Relaxed structures from a DFT study of Mg in place of Hf at the 180° domain wall on (100) in polar orthorhombic (Pca21) Hf0.5Zr0.5O2

They can include metastable forms and reference structures, such as a clean host or a free molecule. Learned potentials proposed many of the starting structures, and made any amorphous part.

The defect with the wall at one place (Hf31MgO128Zr32, charge -2), relaxed in r2SCAN+rVV10:
192
Lattice="5.0629 5.039 0 -5.0629 5.039 0 -0.0854 -0.0874 41.9046" pbc="T T T"
Hf -4.967 4.945 0.136
Hf 0.096 4.946 0.137
O -2.822 5.792 0.598
O 2.238 5.793 0.598
O -1.248 3.429 1.264
O -1.248 8.468 1.264
O 1.269 3.606 1.37
O 1.269 8.645 1.37
O -0.477 0.802 1.93
O -0.477 5.84 1.931
Zr -2.431 4.912 2.425
Zr 2.632 4.912 2.424
Hf 0.054 2.578 2.758
Hf 0.054 7.617 2.758
O -3.113 6.662 3.236
O 1.951 6.663 3.236
O -1.183 3.948 3.859
O 3.88 3.948 3.859
O -3.735 3.939 3.995
O 1.328 3.939 3.994
O -0.604 1.576 4.52
O -0.605 6.615 4.52
Zr -2.469 2.564 5.044
Zr -2.469 7.603 5.044
Hf 0.062 4.902 5.386
Hf 0.062 9.941 5.386
O -3.155 5.878 5.881
O 1.908 5.877 5.881
O -1.197 3.535 6.459
O -1.197 8.574 6.459
O 1.319 3.535 6.617
O 1.319 8.574 6.617
O -0.618 0.864 7.139
O -0.618 5.903 7.139
Zr -2.474 4.912 7.677
Zr 2.588 4.912 7.677
Hf 0.053 2.571 8.014
Hf 0.054 7.61 8.014
O -3.165 6.636 8.505
O 1.898 6.636 8.505
O -1.203 3.937 9.075
O 3.86 3.937 9.075
O -3.751 3.94 9.234
O 1.312 3.94 9.234
O -0.622 1.57 9.761
O -0.622 6.609 9.761
Zr -2.483 2.563 10.309
Zr -2.483 7.602 10.309
Hf 0.052 4.903 10.645
Hf 0.052 9.942 10.645
O -3.163 5.871 11.121
O 1.9 5.871 11.121
O -1.208 3.536 11.694
O -1.208 8.575 11.694
O 1.306 3.53 11.846
O 1.306 8.569 11.845
O -0.612 0.855 12.397
O -0.611 5.894 12.398
Zr -2.485 4.906 12.939
Zr 2.579 4.906 12.939
Hf 0.054 2.569 13.274
Hf 0.054 7.608 13.274
O -3.134 6.663 13.719
O 1.929 6.663 13.719
O -1.22 3.916 14.316
O 3.843 3.916 14.316
O -3.768 3.962 14.436
O 1.295 3.961 14.436
O -0.523 1.611 15.068
O -0.522 6.65 15.069
Zr -2.498 2.557 15.561
Zr 2.564 2.557 15.562
Hf 0.084 4.887 15.884
Hf 0.082 9.924 15.885
O -2.88 5.74 16.233
O 2.185 5.739 16.232
O 1.201 3.335 17.003
O -1.315 3.669 16.982
O 1.2 8.373 17.002
O -1.315 8.706 16.982
O 0.175 0.737 17.712
O 0.179 5.775 17.713
Zr -2.702 4.912 18.181
Zr 2.361 4.913 18.182
Hf -0.153 2.575 18.501
Hf -0.153 7.614 18.504
O -2.122 6.713 18.856
O 2.941 6.716 18.853
O -3.949 3.994 19.557
O 1.114 3.993 19.561
O -1.403 3.936 19.666
O 3.66 3.936 19.665
O 0.483 1.622 20.215
O 0.483 6.657 20.217
Zr -2.692 2.594 20.793
Zr 2.369 2.595 20.794
Hf -0.154 4.923 21.126
Hf 4.908 4.933 21.126
O -2.015 5.889 21.526
O 3.041 5.885 21.522
O 1.102 8.589 22.141
O 1.103 3.547 22.159
O -1.41 3.565 22.3
O -1.414 8.606 22.293
O 0.517 0.895 22.809
O 0.519 5.925 22.808
Zr -2.683 4.927 23.424
Zr 2.373 4.926 23.426
Hf -0.157 7.623 23.74
Hf -0.151 2.587 23.782
O -2.001 6.66 24.175
O 3.063 6.655 24.168
O -3.967 3.958 24.729
O 1.109 3.972 24.785
O -1.418 3.953 24.936
O 3.654 3.957 24.912
O 0.531 1.573 25.442
O 0.517 6.629 25.422
Zr -2.703 2.602 26.05
Zr 2.403 2.593 26.065
Hf 4.894 4.908 26.38
Hf -0.152 4.969 26.433
O -2.001 5.897 26.824
O 3.064 5.913 26.812
O 1.14 8.664 27.316
O 1.092 3.516 27.402
O -1.422 8.601 27.538
O -1.411 3.552 27.579
O 0.478 0.885 28.089
O 0.563 5.919 28.06
Zr 2.364 4.919 28.617
Zr -2.751 4.893 28.656
Hf -0.17 2.577 28.981
Mg -0.283 7.545 28.983
O -2.144 6.617 29.478
O 3.067 6.639 29.463
O 1.073 3.943 30.021
O -3.972 3.998 30.082
O -1.433 3.949 30.197
O 3.59 3.972 30.213
O 0.518 6.598 30.748
O 0.452 1.605 30.76
Zr 2.369 2.563 31.187
Zr 2.3 7.596 31.184
Hf 4.883 4.883 31.532
Hf -0.169 4.925 31.551
O -2.003 5.892 32.12
O 3.033 5.897 32.12
O 1.088 3.554 32.655
O 1.081 8.575 32.685
O -1.439 3.529 32.828
O -1.427 8.567 32.827
O 0.51 0.863 33.365
O 0.497 5.897 33.387
Zr -2.697 4.918 33.827
Zr 2.368 4.924 33.823
Hf -0.163 2.581 34.16
Hf -0.161 7.621 34.183
O -2.005 6.636 34.742
O 3.061 6.636 34.743
O -3.963 3.936 35.3
O 1.098 3.931 35.289
O -1.417 3.958 35.444
O 3.645 3.958 35.445
O 0.512 1.581 35.998
O 0.516 6.621 36.005
Zr -2.682 2.565 36.46
Zr 2.375 2.563 36.456
Hf -0.146 4.898 36.804
Hf 4.917 4.901 36.807
O -1.997 5.876 37.357
O 3.066 5.876 37.359
O 1.111 3.55 37.921
O 1.112 8.588 37.924
O -1.409 3.513 38.043
O -1.411 8.551 38.042
O 0.493 0.838 38.646
O 0.491 5.875 38.648
Zr -2.653 4.908 39.084
Zr 2.409 4.908 39.085
Hf -0.164 2.578 39.429
Hf -0.165 7.616 39.428
O -2.118 6.705 39.938
O 2.946 6.704 39.939
O -3.873 3.862 40.547
O 1.19 3.862 40.546
O -1.33 4.066 40.645
O 3.732 4.066 40.645
O 0.191 1.669 41.28
O 0.188 6.709 41.282
Zr -2.662 2.532 41.712
Zr 2.401 2.531 41.712

The defect with the wall at one place (Hf31MgO128Zr32, charge -2), relaxed in r2SCAN+rVV10:
192
Lattice="5.0629 5.039 0 -5.0629 5.039 0 -0.0854 -0.0874 41.9046" pbc="T T T"
Hf 0.095 4.935 0.172
Hf 0.095 9.973 0.172
O -2.854 5.784 0.565
O 2.208 5.785 0.564
O -1.237 3.439 1.236
O -1.237 8.478 1.234
O 1.278 3.595 1.343
O 1.278 8.634 1.343
O -0.494 0.814 1.895
O -0.493 5.852 1.895
Zr -2.436 4.91 2.466
Zr 2.628 4.911 2.465
Hf 0.059 2.573 2.793
Hf 0.059 7.611 2.797
O -3.115 6.663 3.196
O 1.95 6.663 3.198
O -1.179 3.954 3.838
O 3.884 3.955 3.834
O -3.732 3.933 3.968
O 1.33 3.933 3.968
O -0.605 1.571 4.481
O -0.605 6.606 4.482
Zr -2.462 2.573 5.09
Zr -2.465 7.611 5.088
Hf 0.071 4.905 5.424
Hf 0.072 9.955 5.424
O -3.142 5.878 5.84
O 1.913 5.881 5.844
O -1.187 3.532 6.446
O -1.186 8.573 6.428
O 1.326 3.546 6.601
O 1.331 8.587 6.594
O -0.609 0.884 7.101
O -0.612 5.915 7.099
Zr -2.459 4.911 7.725
Zr 2.597 4.912 7.724
Hf 0.072 7.605 8.037
Hf 0.067 2.57 8.079
O -3.151 6.637 8.473
O 1.913 6.642 8.48
O 3.885 3.942 9.023
O -1.191 3.955 9.079
O -3.737 3.941 9.212
O 1.335 3.938 9.235
O -0.619 1.555 9.738
O -0.603 6.611 9.718
Zr -2.444 7.627 10.349
Zr -2.486 2.579 10.364
Hf 0.069 4.956 10.732
Hf 0.086 9.933 10.678
O -3.148 5.9 11.113
O 1.917 5.884 11.125
O -1.223 8.653 11.612
O -1.174 3.504 11.7
O 1.339 8.587 11.839
O 1.329 3.539 11.88
O -0.561 0.874 12.387
O -0.646 5.908 12.357
Zr -2.445 4.907 12.917
Zr 2.671 4.881 12.956
Hf 0.089 2.565 13.281
Mg 0.203 7.532 13.285
O -3.148 6.627 13.763
O 2.063 6.606 13.778
O -1.152 3.932 14.32
O 3.894 3.986 14.38
O 1.354 3.937 14.498
O -3.669 3.961 14.515
O -0.598 6.587 15.046
O -0.534 1.593 15.059
Zr -2.448 2.554 15.489
Zr -2.379 7.586 15.484
Hf -4.962 4.873 15.833
Hf 0.09 4.915 15.851
O -3.114 5.889 16.421
O 1.922 5.885 16.421
O -1.167 3.546 16.955
O -1.159 8.567 16.985
O 1.362 3.522 17.134
O 1.35 8.561 17.132
O -0.592 0.856 17.663
O -0.578 5.891 17.684
Zr -2.446 4.918 18.125
Zr 2.619 4.911 18.13
Hf 0.082 2.573 18.462
Hf 0.081 7.613 18.484
O -3.144 6.627 19.048
O 1.921 6.627 19.046
O -1.177 3.925 19.589
O 3.884 3.93 19.6
O -3.724 3.947 19.755
O 1.338 3.948 19.754
O -0.599 1.573 20.29
O -0.603 6.613 20.297
Zr -2.455 2.556 20.762
Zr -2.462 7.597 20.766
Hf -4.996 4.898 21.108
Hf 0.066 4.896 21.105
O -3.155 5.88 21.667
O 1.909 5.879 21.664
O -1.191 3.544 22.217
O -1.192 8.582 22.221
O 1.324 3.523 22.373
O 1.325 8.562 22.374
O -0.611 0.861 22.919
O -0.609 5.897 22.92
Zr -2.473 4.915 23.397
Zr 2.589 4.915 23.396
Hf 0.057 2.576 23.74
Hf 0.057 7.615 23.739
O -3.158 6.64 24.28
O 1.906 6.64 24.28
O -1.203 3.932 24.841
O 3.86 3.933 24.842
O -3.751 3.954 24.985
O 1.312 3.954 24.984
O -0.607 1.586 25.557
O -0.607 6.625 25.557
Zr -2.482 2.566 26.028
Zr -2.482 7.605 26.027
Hf -5.011 4.898 26.369
Hf 0.052 4.898 26.369
O -3.137 5.852 26.875
O 1.926 5.852 26.874
O -1.221 3.562 27.467
O -1.221 8.601 27.468
O 1.294 3.506 27.574
O 1.294 8.545 27.574
O -0.527 0.82 28.225
O -0.526 5.858 28.225
Zr -2.5 4.922 28.649
Zr 2.562 4.922 28.649
Hf 0.07 2.592 28.979
Hf 0.069 7.631 28.98
O -2.878 6.779 29.382
O 2.184 6.779 29.382
O -1.318 3.815 30.134
O 3.745 3.816 30.134
O -3.864 4.149 30.14
O 1.199 4.149 30.14
O 0.179 1.714 30.862
O 0.178 6.754 30.863
Zr -2.716 2.577 31.27
Zr 2.347 2.577 31.27
Hf -0.156 4.911 31.595
Hf 4.907 4.911 31.595
O -2.128 5.817 32.01
O 2.935 5.817 32.01
O 1.112 3.502 32.696
O 1.112 8.54 32.696
O -1.406 3.549 32.81
O -1.406 8.588 32.81
O 0.474 0.824 33.371
O 0.474 5.863 33.371
Zr -2.693 4.902 33.878
Zr 2.37 4.902 33.878
Hf -0.155 2.568 34.215
Hf -0.155 7.607 34.215
O -2.022 6.645 34.678
O 3.041 6.645 34.678
O -3.958 3.938 35.287
O 1.105 3.938 35.286
O -1.411 3.937 35.427
O 3.652 3.937 35.427
O 0.509 1.576 35.971
O 0.509 6.615 35.972
Zr -2.684 2.563 36.503
Zr 2.379 2.563 36.503
Hf -0.147 4.898 36.845
Hf 4.916 4.898 36.845
O -2.008 5.863 37.311
O 3.055 5.863 37.312
O 1.113 3.537 37.899
O 1.113 8.576 37.899
O -1.409 3.517 38.023
O -1.409 8.556 38.023
O 0.48 0.833 38.615
O 0.48 5.872 38.615
Zr -2.655 4.9 39.129
Zr 2.408 4.9 39.129
Hf -0.176 2.57 39.463
Hf -0.176 7.609 39.462
O -2.143 6.71 39.896
O 2.92 6.71 39.896
O -3.869 3.845 40.523
O 1.194 3.845 40.523
O -1.324 4.069 40.616
O 3.739 4.069 40.615
O 0.138 1.655 41.255
O 0.138 6.695 41.255
Zr -2.654 2.521 41.755
Zr 2.409 2.52 41.755

The defect with the wall at one place (Hf31MgO128Zr32, charge -2), relaxed in r2SCAN+rVV10:
192
Lattice="5.0629 5.039 0 -5.0629 5.039 0 -0.0854 -0.0874 41.9046" pbc="T T T"
Hf -4.961 4.944 0.15
Hf 0.102 4.944 0.15
O -2.829 5.79 0.589
O 2.234 5.79 0.589
O -1.24 3.432 1.255
O -1.24 8.471 1.255
O 1.276 3.604 1.363
O 1.276 8.643 1.363
O -0.479 0.805 1.92
O -0.479 5.844 1.92
Zr -2.429 4.911 2.44
Zr 2.634 4.911 2.44
Hf 0.058 2.576 2.771
Hf 0.058 7.615 2.771
O -3.111 6.662 3.223
O 1.952 6.662 3.223
O -1.18 3.95 3.852
O 3.883 3.95 3.852
O -3.732 3.936 3.987
O 1.331 3.935 3.987
O -0.603 1.573 4.508
O -0.604 6.612 4.508
Zr -2.466 2.564 5.059
Zr -2.466 7.603 5.059
Hf 0.066 4.903 5.398
Hf 0.066 9.942 5.398
O -3.152 5.877 5.867
O 1.911 5.876 5.867
O -1.193 3.532 6.451
O -1.193 8.571 6.451
O 1.322 3.538 6.609
O 1.322 8.577 6.609
O -0.616 0.865 7.125
O -0.616 5.904 7.125
Zr -2.472 4.909 7.692
Zr 2.591 4.91 7.692
Hf 0.058 2.567 8.027
Hf 0.058 7.606 8.027
O -3.161 6.635 8.491
O 1.902 6.635 8.491
O -1.2 3.938 9.068
O 3.863 3.938 9.068
O -3.748 3.936 9.227
O 1.315 3.936 9.228
O -0.619 1.566 9.748
O -0.62 6.605 9.748
Zr -2.48 2.563 10.324
Zr -2.48 7.602 10.324
Hf 0.057 4.904 10.659
Hf 0.056 9.942 10.658
O -3.158 5.869 11.109
O 1.906 5.869 11.108
O -1.204 3.533 11.687
O -1.204 8.572 11.687
O 1.309 3.532 11.841
O 1.309 8.57 11.839
O -0.608 0.856 12.384
O -0.607 5.896 12.385
Zr -2.481 4.902 12.955
Zr 2.583 4.902 12.955
Hf 0.059 2.564 13.288
Hf 0.059 7.603 13.29
O -3.127 6.663 13.709
O 1.935 6.662 13.708
O -1.216 3.915 14.309
O 3.846 3.915 14.31
O -3.764 3.96 14.43
O 1.297 3.956 14.434
O -0.516 1.606 15.055
O -0.517 6.644 15.06
Zr -2.494 2.554 15.578
Zr 2.566 2.557 15.58
Hf -4.972 4.887 15.902
Hf 0.088 4.88 15.9
O -2.871 5.738 16.227
O 2.184 5.737 16.226
O 1.202 3.335 17.009
O -1.31 3.663 16.98
O 1.201 8.372 16.989
O -1.313 8.707 16.975
O 0.178 0.75 17.704
O 0.176 5.775 17.709
Zr -2.69 4.912 18.198
Zr 2.358 4.913 18.201
Hf -0.151 2.576 18.544
Hf -0.154 7.614 18.505
O 2.939 6.715 18.849
O -2.119 6.717 18.856
O -3.957 3.989 19.526
O 1.117 4.002 19.582
O -1.409 3.939 19.675
O 3.661 3.944 19.651
O 0.487 1.607 20.228
O 0.469 6.668 20.211
Zr 2.39 2.601 20.816
Zr 2.348 7.652 20.806
Hf 4.892 4.904 21.135
Hf -0.155 4.966 21.187
O -2.027 5.885 21.546
O 3.038 5.902 21.534
O 1.131 8.655 22.092
O 1.089 3.512 22.171
O -1.415 3.554 22.325
O -1.429 8.604 22.284
O 0.461 0.879 22.848
O 0.547 5.91 22.819
Zr -2.757 4.896 23.407
Zr 2.357 4.921 23.367
Hf -0.174 2.581 23.734
Mg -0.285 7.55 23.729
O -2.157 6.627 24.22
O 3.055 6.648 24.205
O -3.973 4.01 24.841
O 1.071 3.95 24.778
O -1.437 3.954 24.945
O 3.587 3.976 24.962
O 0.443 1.613 25.513
O 0.508 6.608 25.499
Zr 2.365 2.569 25.937
Zr 2.294 7.602 25.934
Hf -0.174 4.931 26.302
Hf 4.878 4.888 26.284
O -2.011 5.898 26.868
O 3.024 5.902 26.869
O 1.083 3.558 27.407
O 1.075 8.578 27.438
O -1.446 3.536 27.582
O -1.434 8.574 27.581
O 0.505 0.868 28.114
O 0.49 5.901 28.135
Zr -2.705 4.923 28.579
Zr 2.359 4.929 28.575
Hf -0.168 2.585 28.911
Hf -0.167 7.625 28.934
O -2.009 6.638 29.495
O 3.057 6.638 29.497
O 1.09 3.936 30.039
O -3.971 3.941 30.051
O -1.426 3.958 30.204
O 3.636 3.957 30.206
O 0.511 1.583 30.739
O 0.516 6.622 30.746
Zr -2.688 2.566 31.215
Zr 2.367 2.564 31.212
Hf -0.154 4.905 31.554
Hf 4.909 4.908 31.557
O -1.996 5.888 32.115
O 3.067 5.889 32.117
O 1.101 3.55 32.667
O 1.102 8.589 32.67
O -1.414 3.532 32.826
O -1.415 8.57 32.826
O 0.526 0.869 33.364
O 0.523 5.906 33.365
Zr -2.679 4.921 33.847
Zr 2.383 4.921 33.847
Hf -0.146 2.581 34.189
Hf -0.146 7.62 34.188
O -1.989 6.641 34.734
O 3.075 6.641 34.734
O -3.951 3.938 35.291
O 1.112 3.937 35.29
O -1.404 3.957 35.442
O 3.659 3.957 35.443
O 0.529 1.581 35.992
O 0.529 6.62 35.992
Zr -2.673 2.567 36.477
Zr 2.391 2.567 36.477
Hf -0.136 4.904 36.822
Hf 4.927 4.904 36.822
O -1.987 5.876 37.349
O 3.075 5.877 37.349
O 1.121 3.55 37.916
O 1.121 8.589 37.916
O -1.4 3.518 38.039
O -1.4 8.557 38.039
O 0.5 0.84 38.638
O 0.5 5.879 38.638
Zr -2.645 4.908 39.102
Zr 2.418 4.908 39.102
Hf -0.16 2.578 39.442
Hf -0.16 7.617 39.442
O -2.116 6.709 39.928
O 2.947 6.709 39.928
O -3.864 3.858 40.54
O 1.199 3.858 40.539
O -1.321 4.069 40.638
O 3.742 4.069 40.638
O 0.183 1.667 41.275
O 0.183 6.706 41.275
Zr -2.655 2.529 41.728
Zr 2.408 2.529 41.728

The defect with the wall at one place (Hf31MgO128Zr32, charge -2), relaxed in r2SCAN+rVV10:
192
Lattice="5.0629 5.039 0 -5.0629 5.039 0 -0.0854 -0.0874 41.9046" pbc="T T T"
Hf -4.962 4.946 0.151
Hf 0.101 4.946 0.151
O -2.828 5.793 0.588
O 2.235 5.793 0.588
O -1.24 3.438 1.256
O -1.24 8.476 1.256
O 1.276 3.608 1.363
O 1.276 8.647 1.363
O -0.478 0.811 1.92
O -0.478 5.85 1.92
Zr -2.43 4.919 2.439
Zr 2.633 4.919 2.439
Hf 0.058 2.583 2.771
Hf 0.058 7.622 2.771
O -3.112 6.67 3.224
O 1.951 6.67 3.223
O -1.18 3.958 3.851
O 3.883 3.958 3.851
O -3.733 3.944 3.987
O 1.33 3.944 3.987
O -0.606 1.583 4.507
O -0.606 6.622 4.507
Zr -2.467 2.576 5.06
Zr -2.467 7.615 5.06
Hf 0.065 4.913 5.398
Hf 0.064 9.953 5.398
O -3.155 5.889 5.868
O 1.908 5.889 5.868
O -1.196 3.545 6.452
O -1.196 8.584 6.452
O 1.321 3.551 6.611
O 1.321 8.59 6.611
O -0.619 0.879 7.124
O -0.619 5.918 7.124
Zr -2.474 4.925 7.693
Zr 2.588 4.925 7.693
Hf 0.054 2.582 8.027
Hf 0.054 7.62 8.026
O -3.167 6.649 8.493
O 1.896 6.649 8.493
O -1.203 3.954 9.068
O 3.86 3.954 9.068
O 1.312 3.95 9.232
O -3.751 3.95 9.231
O -0.629 1.581 9.742
O -0.63 6.62 9.742
Zr -2.483 2.581 10.326
Zr 2.58 2.581 10.326
Hf 0.049 4.924 10.659
Hf 0.049 9.962 10.658
O -3.173 5.894 11.113
O 1.892 5.893 11.113
O -1.209 3.553 11.688
O -1.209 8.592 11.689
O 1.305 8.593 11.849
O 1.306 3.556 11.851
O -0.63 0.888 12.366
O -0.629 5.928 12.367
Zr -2.49 4.927 12.957
Zr 2.574 4.928 12.958
Hf 0.048 2.585 13.29
Hf 0.047 7.626 13.293
O -3.165 6.662 13.73
O 1.895 6.662 13.729
O -1.212 3.958 14.308
O 3.85 3.96 14.312
O -3.764 3.963 14.462
O 1.301 3.956 14.465
O -0.615 1.595 15.003
O -0.619 6.632 15.006
Zr -2.489 2.592 15.589
Zr 2.573 2.591 15.591
Hf -5.013 4.934 15.928
Hf 0.053 4.925 15.921
O -3.137 5.871 16.336
O 1.932 5.866 16.326
O -1.224 3.576 16.933
O -1.225 8.619 16.934
O 1.289 8.572 17.048
O 1.29 3.535 17.067
O -0.533 0.865 17.683
O -0.513 5.881 17.675
Zr -2.492 4.93 18.21
Zr 2.547 4.946 18.216
Hf 0.066 7.651 18.521
Hf 0.1 2.608 18.561
O -2.841 6.796 18.854
O 2.137 6.789 18.86
O -1.321 3.811 19.61
O 3.747 3.859 19.594
O -3.871 4.156 19.599
O 1.2 4.161 19.652
O 0.206 1.691 20.342
O 0.103 6.769 20.33
Zr 2.403 2.579 20.839
Zr 2.343 7.642 20.829
Hf 4.904 4.889 21.151
Hf -0.159 4.95 21.197
O -2.138 5.801 21.505
O 2.946 5.84 21.486
O 1.131 8.59 22.139
O 1.111 3.46 22.2
O -1.401 3.54 22.314
O -1.419 8.596 22.277
O 0.513 5.853 22.845
O 0.428 0.823 22.883
Zr -2.756 4.867 23.415
Zr 2.355 4.893 23.371
Hf -0.166 2.558 23.736
Mg -0.266 7.541 23.72
O -2.169 6.617 24.2
O 3.04 6.639 24.184
O 1.078 3.932 24.79
O -1.429 3.932 24.941
O -3.964 3.996 24.86
O 3.597 3.957 24.956
O 0.44 1.598 25.519
O 0.507 6.594 25.5
Zr 2.371 2.551 25.933
Zr 2.298 7.581 25.933
Hf -0.167 4.911 26.302
Hf 4.883 4.869 26.289
O -2.011 5.876 26.86
O 3.024 5.88 26.863
O 1.091 3.537 27.41
O 1.082 8.556 27.444
O -1.438 3.519 27.58
O -1.427 8.556 27.58
O 0.507 0.848 28.116
O 0.492 5.882 28.135
Zr -2.699 4.905 28.578
Zr 2.364 4.911 28.575
Hf -0.162 2.569 28.911
Hf -0.161 7.609 28.935
O -2.006 6.623 29.493
O 3.059 6.623 29.494
O 1.096 3.923 30.04
O -3.965 3.929 30.052
O -1.42 3.943 30.203
O 3.642 3.942 30.204
O 0.514 1.571 30.74
O 0.52 6.609 30.746
Zr -2.684 2.554 31.214
Zr 2.372 2.552 31.211
Hf -0.15 4.892 31.554
Hf 4.913 4.895 31.557
O -1.992 5.876 32.114
O 3.071 5.877 32.117
O 1.106 3.539 32.667
O 1.107 8.577 32.671
O -1.409 3.521 32.825
O -1.411 8.56 32.825
O 0.528 0.859 33.364
O 0.526 5.895 33.365
Zr -2.675 4.912 33.846
Zr 2.386 4.912 33.846
Hf -0.142 2.572 34.189
Hf -0.142 7.611 34.188
O -1.987 6.633 34.734
O 3.077 6.633 34.734
O -3.948 3.931 35.291
O 1.115 3.93 35.29
O -1.401 3.95 35.442
O 3.662 3.95 35.442
O 0.531 1.575 35.992
O 0.531 6.614 35.992
Zr -2.67 2.563 36.477
Zr 2.393 2.562 36.477
Hf -0.134 4.898 36.822
Hf -0.134 9.937 36.821
O -1.986 5.872 37.349
O 3.077 5.872 37.349
O 1.123 3.546 37.916
O 1.123 8.585 37.916
O -1.399 3.514 38.039
O -1.399 8.553 38.039
O 0.501 0.838 38.639
O 0.5 5.877 38.639
Zr -2.644 4.907 39.102
Zr 2.419 4.907 39.102
Hf -0.159 2.576 39.442
Hf -0.159 7.615 39.442
O -2.117 6.709 39.928
O 2.946 6.709 39.928
O -3.865 3.859 40.54
O 1.198 3.859 40.54
O -1.321 4.069 40.638
O 3.742 4.069 40.638
O 0.182 1.669 41.275
O 0.182 6.708 41.275
Zr -2.654 2.532 41.728
Zr 2.409 2.532 41.728

The defect with the wall at one place (Hf31MgO128Zr32, charge -2), relaxed in r2SCAN+rVV10:
192
Lattice="5.0629 5.039 0 -5.0629 5.039 0 -0.0854 -0.0874 41.9046" pbc="T T T"
Hf -4.945 4.946 0.149
Hf 0.118 4.946 0.149
O -2.815 5.79 0.587
O 2.248 5.789 0.587
O -1.227 3.431 1.254
O -1.227 8.47 1.254
O 1.288 3.603 1.363
O 1.288 8.642 1.363
O -0.467 0.804 1.918
O -0.467 5.843 1.918
Zr -2.417 4.91 2.438
Zr 2.645 4.91 2.438
Hf 0.068 2.575 2.77
Hf 0.068 7.614 2.77
O -3.103 6.659 3.222
O 1.96 6.659 3.222
O -1.172 3.946 3.85
O 3.891 3.946 3.85
O -3.724 3.932 3.987
O 1.339 3.932 3.987
O -0.597 1.569 4.505
O -0.597 6.608 4.505
Zr -2.46 2.559 5.058
Zr -2.46 7.598 5.058
Hf 0.07 4.898 5.397
Hf 0.07 9.937 5.397
O -3.149 5.873 5.867
O 1.913 5.873 5.868
O -1.19 3.527 6.45
O -1.19 8.566 6.45
O 1.325 3.533 6.611
O 1.325 8.572 6.611
O -0.618 0.86 7.122
O -0.618 5.899 7.122
Zr -2.471 4.903 7.693
Zr 2.592 4.903 7.693
Hf 0.056 2.561 8.026
Hf 0.056 7.6 8.025
O -3.168 6.624 8.493
O 1.895 6.624 8.493
O -1.203 3.929 9.068
O 3.86 3.929 9.067
O -3.75 3.924 9.233
O 1.313 3.924 9.233
O -0.632 1.554 9.739
O -0.632 6.593 9.738
Zr -2.486 2.551 10.326
Zr -2.486 7.589 10.326
Hf 0.045 4.896 10.657
Hf 0.045 9.934 10.657
O -3.18 5.866 11.115
O 1.883 5.867 11.115
O -1.214 3.522 11.689
O -1.213 8.561 11.687
O 1.301 3.527 11.854
O 1.301 8.566 11.854
O -0.644 0.858 12.358
O -0.644 5.897 12.358
Zr -2.496 4.894 12.96
Zr 2.568 4.894 12.959
Hf 0.036 2.55 13.289
Hf 0.036 7.59 13.292
O -3.189 6.619 13.733
O 1.875 6.617 13.736
O -1.223 3.921 14.313
O 3.84 3.922 14.31
O -3.772 3.916 14.475
O 1.292 3.916 14.475
O -0.65 1.544 14.98
O -0.65 6.58 14.98
Zr -2.505 2.546 15.593
Zr 2.557 2.545 15.592
Hf 0.028 4.883 15.921
Hf 0.03 9.934 15.928
O -3.186 5.852 16.351
O 1.867 5.858 16.359
O -1.232 3.512 16.942
O -1.23 8.552 16.927
O 1.278 3.515 17.096
O 1.287 8.556 17.092
O -0.65 0.858 17.611
O -0.653 5.885 17.605
Zr -2.504 4.886 18.223
Zr 2.546 4.879 18.224
Hf 0.028 7.57 18.545
Hf 0.02 2.55 18.583
O -3.19 6.625 18.962
O 1.879 6.611 18.994
O 3.83 3.906 19.536
O -1.244 3.922 19.585
O -3.78 3.909 19.684
O 1.28 3.933 19.718
O -0.616 6.604 20.244
O -0.639 1.536 20.271
Zr 2.543 2.558 20.841
Zr -2.538 2.558 20.863
Hf 0.065 9.884 21.147
Hf 0.01 4.923 21.265
O -3.1 5.794 21.515
O 1.912 5.836 21.671
O -1.294 8.628 22.145
O -1.262 3.505 22.212
O 1.226 3.453 22.311
O 1.265 8.492 22.305
O -0.321 0.708 22.93
O -0.631 5.863 22.92
Zr -2.558 4.925 23.399
Zr 2.64 4.853 23.421
Mg -0.035 7.64 23.697
Hf -0.042 2.522 23.781
O -2.943 6.777 24.11
O 2.864 6.726 24.183
O 1.206 4.132 24.836
O 3.741 3.801 24.933
O -1.3 3.945 24.9
O -3.822 4.181 24.936
O 0.48 6.716 25.49
O 0.209 1.734 25.68
Zr -2.692 2.602 25.932
Zr 2.319 2.598 25.966
Hf -0.092 4.998 26.275
Hf -0.145 9.923 26.318
O 2.971 5.849 26.835
O -2.016 5.908 26.776
O 1.126 3.562 27.43
O 1.121 8.57 27.474
O -1.398 3.569 27.566
O -1.392 8.597 27.591
O 0.536 0.861 28.135
O 0.492 5.905 28.139
Zr -2.66 4.932 28.566
Zr 2.39 4.943 28.583
Hf -0.136 2.602 28.906
Hf -0.126 7.645 28.938
O -1.99 6.656 29.474
O 3.084 6.662 29.478
O 1.123 3.949 30.043
O -3.924 3.966 30.061
O -1.387 3.972 30.195
O 3.674 3.967 30.21
O 0.532 1.603 30.742
O 0.55 6.637 30.746
Zr -2.651 2.583 31.212
Zr 2.398 2.573 31.207
Hf -0.118 4.917 31.552
Hf 4.945 4.92 31.557
O -1.967 5.896 32.107
O 3.095 5.899 32.112
O 1.135 3.559 32.666
O 1.137 8.595 32.672
O -1.379 3.543 32.821
O -1.382 8.581 32.825
O 0.557 0.878 33.364
O 0.551 5.913 33.364
Zr -2.648 4.929 33.844
Zr 2.414 4.929 33.843
Hf -0.115 2.591 34.187
Hf -0.116 7.63 34.186
O -1.961 6.649 34.731
O 3.103 6.65 34.731
O -3.922 3.947 35.29
O 1.141 3.945 35.288
O -1.376 3.965 35.439
O 3.687 3.964 35.441
O 0.554 1.589 35.99
O 0.555 6.628 35.99
Zr -2.646 2.574 36.474
Zr 2.417 2.574 36.474
Hf -0.11 4.911 36.819
Hf -0.11 9.95 36.819
O -1.964 5.882 37.347
O 3.098 5.882 37.347
O 1.144 3.554 37.913
O 1.144 8.593 37.914
O -1.377 3.523 38.036
O -1.377 8.562 38.037
O 0.522 0.845 38.637
O 0.522 5.884 38.637
Zr -2.624 4.911 39.1
Zr 2.439 4.911 39.1
Hf -0.14 2.582 39.44
Hf -0.14 7.621 39.44
O -2.096 6.712 39.927
O 2.967 6.712 39.927
O -3.846 3.861 40.538
O 1.217 3.861 40.537
O -1.303 4.072 40.636
O 3.759 4.072 40.636
O 0.203 1.669 41.273
O 0.203 6.708 41.273
Zr -2.641 2.529 41.726
Zr 2.422 2.529 41.726
